Calculated properties

single germanium vacancy near the boundary between SiO2 and (110) Si0.75Ge0.25 pseudomorphically strained to silicon, Si0.75Ge0.25 side of interface 2, depth 4.6 Å, 4 Si first neighbours
functional: HSE06
remark: one site in one model; one charge is only metastable; a nearby site is lower; a lower state of another sort isn't counted; includes a wider rearrangement of the stack; the carrier is trapped on other atoms nearby; its rebonding leaves an atom further out short of a bond; this method missed its lab check
trap energy ET − EV for the 0/-1 transition, with respect to the Si0.75Ge0.25 valence band: 1.81 eV
distance below the Si0.75Ge0.25 CBM of the Fermi level at which charge states 0 and -1 have equal formation energy: -0.92 eV
Fermi level above the amorphous SiO2 VBM at which charge states 0 and -1 have equal formation energy: 5.67 eV
(0/-1) charge transition level below the CBM of amorphous SiO2: 1.80 eV
trap energy ET − EV for the -1/-2 transition, with respect to the Si0.75Ge0.25 valence band: -1.13 eV
distance below the Si0.75Ge0.25 CBM of the Fermi level at which charge states -1 and -2 have equal formation energy: 2.03 eV